Calculated properties

compound, space group, case, theory, remark, valence band maximum below the vacuum level [eV]
CaH2F4(010), Fddd, 5.0-Å-thick slab, DFT (LDA), -, 9.2
NaRhS2(11-20), P-3m1, 7.2-Å-thick slab, DFT (LDA), -, 4.8
MgNiO3, R-3, "(0001) surface, 9.0 Å film", DFT-PBEsol, -, 7.4
strontium dithionate, R3, "sheet, 4-layer slab", rVV10, doubtful, 8.0
Ca2AuN(110), Cmcm, 6.8-Å-thick slab, r²SCAN+D4, -, 2.5
Cs2CrF6(110), Fm-3m, 9.4-Å-thick slab, DFT (r2SCAN), -, 6.6
In2Ga2N3As(11-20), P3m1, 7.1-Å-thick slab, DFT-PBEsol, -, 5.0
BaTlAs(11-20), P3m1, 9.2-Å-thick slab, r²SCAN+D4, -, 3.5
Rb2BaSn2Se4(010), C2/m, 8.5-Å-thick slab, DFT-PBEsol, -, 3.8
Cd2SnBr6, C2/m, "sheet, number of layers: 1", rVV10, -, 6.6
Ag3Cd2BiO6, C2/m, "(010) surface, 10.1 Å film", DFT (r2SCAN), -, 5.2
Ga5AlN3Sb3(010), Cm, 5.6-Å-thick slab, hybrid DFT (HSE06), -, 5.3
RhTeCl, C2/m, "sheet, 3-layer slab", HSE06+D3(BJ), -, 6.0
In2Al2PSb3, Cm, "(010) surface, 10.9 Å film", HSEsol, -, 5.3
strontium digermanide(11-20), R-3m, 8.2-Å-thick slab, DFT (r2SCAN), -, 3.3
KScSe2(11-20), R3m, 13.8-Å-thick slab, DFT-PBEsol, -, 4.3